(100)-oriented ScZr2Ni2 surface (space group P4/mbm, no. 127), thickness t = 3.6 Å by MS0 (remark: doubtful: it includes the strain energy of another functional's geometry) => specific surface energy 1.86 J/m2
(11-20)-oriented Sc2N surface (space group P6_3mc, no. 186), thickness t = 6.4 Å by GGA-PBEsol (remark: doubtful: the cells may differ in a second way, such as a distortion that only some of them made, so their differences needn't come from the stated change) => specific surface energy 1.75 J/m2
Rb2RuI6 (space group Fm-3m), (111) surface, 19.1 Å film by r2SCAN+rVV10 (remark: doubtful: it includes the strain energy of another functional's geometry) => specific surface energy 0.15 J/m2
Cs2BiF6 (space group P-3m1), (10-10) surface, 22.4 Å film by HISS (remark: doubtful: it includes the strain energy of another functional's geometry) => specific surface energy 0.13 J/m2
AuCu (space group Pm-3m), (110) surface, 6.5 Å film by WC (remark: doubtful: it includes the strain energy of another functional's geometry) => specific surface energy 1.27 J/m2
(010)-oriented HfTa2C2 surface (space group Immm, no. 71), thickness t = 4.3 Å by GGA-PBEsol => specific surface energy 2.63 J/m2
(110)-oriented LaTa2Fe3 surface (space group P4/mmm, no. 123), thickness t = 6.4 Å by r²SCAN (remark: doubtful: the reference from which the result counts may be unsound) => specific surface energy 1.49 J/m2
RhAsS (space group Pca21), (010) surface, 5.8 Å film by r²SCAN => specific surface energy 1.41 J/m2